Formula, Space group, Case, Theory, Remark, Result
GaRhV6, "Pm-3, cubic", -, r²SCAN, -, DOS near E_F (about ±0.4 eV) 1.016 states/eV per atom
As2PdY, "C2/m, monoclinic", "Au_Pd, 1 in 8", HSE03, "doubtful: the cells may differ in a second way, such as a distortion that only some of them made, so their differences needn't come from the stated change", DOS near E_F (about ±0.4 eV) 0.462 states/eV per atom
AuBi6Pt, "C2/m, monoclinic", "neutral V_Pt, 32-atom cell", r2SCAN+SOC, -, DOS near E_F (about ±0.4 eV) 0.462 states/eV per atom
Mg4Pd3, R-3, "neutral H interstitial, 28-atom cell", GGA-PBEsol, -, DOS near E_F (about ±0.4 eV) 0.360 states/eV per atom
AuLa2Mg4Ni, "Amm2, orthorhombic", -, r2SCAN+SOC, -, DOS near E_F (about ±0.4 eV) 0.578 states/eV per atom
Hf2Zn3In, Fmmm, "neutral Zn vacancy (next to 6 Hf, 3 In and 2 Zn), 36-atom cell", GGA-PBEsol, -, DOS near E_F (about ±0.4 eV) 0.537 states/eV per atom
MoNb4Si3, "C2/c, monoclinic", -, MS-PBEl, -, DOS near E_F (about ±0.4 eV) 0.568 states/eV per atom
C4NbSiTi2, "P3m1, trigonal", "Ge_C (next to 3 Si and 1 Ti), 1 in 16", HSE, -, DOS near E_F (about ±0.4 eV) 0.274 states/eV per atom
CFeHfRu2, "P2/m, monoclinic", -, MVS, -, DOS near E_F (about ±0.4 eV) 0.510 states/eV per atom
GeTi3, "Cmcm, orthorhombic", -, r²SCAN, -, DOS near E_F (about ±0.4 eV) 0.948 states/eV per atom
Ta2MoN3, P-62m, "neutral N vacancy, 36-atom cell", HSE, -, DOS near E_F (about ±0.4 eV) 0.315 states/eV per atom
GeSb3Se6, "P1, triclinic", "In_Sb (site 2 of 3), 1 in 9", r2SCAN+D3(BJ), "doubtful: the cells may differ in a second way, such as a distortion that only some of them made, so their differences needn't come from the stated change", DOS near E_F (about ±0.4 eV) 0.168 states/eV per atom
BiCuPd6, "P4/mmm, tetragonal", "Pb_Bi, 1 in 4", r2SCAN+SOC, -, DOS near E_F (about ±0.4 eV) 0.863 states/eV per atom
CuNi3, "C2/m, monoclinic", "neutral Cu_Ni (next to 3 Cu and 9 Ni), 36-atom cell", GGA-PBEsol, -, DOS near E_F (about ±0.4 eV) 1.337 states/eV per atom; spin polarization near the Fermi level -50.93 %; net spin magnetisation per cell 12.98 μB; maximum local spin moment 0.543 μB
Ti2Ir6B, P4/mmm, "neutral Ir vacancy (13-fold site), 36-atom cell", HSE03, -, DOS near E_F (about ±0.4 eV) 0.318 states/eV per atom
CuGa2Pd3, "P4/mmm, tetragonal", "Pt_Cu, 1 in 4", r2SCAN+rVV10, -, DOS near E_F (about ±0.4 eV) 0.327 states/eV per atom